DFT results

Formula	Space group	Case	Theory	Vacuum work function [eV]
Y3Rh4Hg	R-3m	(10-11) surface	r2SCAN	3.6